Simulation summary

Li2SrThF8 in I-4 was studied in r2SCAN, where its Li–F nearest-neighbor distance equals 1.89 Å, its Th–F nearest-neighbor distance equals 2.32 Å and its Sr–F nearest-neighbor distance equals 2.47 Å. ULa2O6 in Immm, no. 71 was studied in r2SCAN, where its U–O nearest-neighbor distance equals 2.14 Å and its La–O nearest-neighbor distance equals 2.44 Å.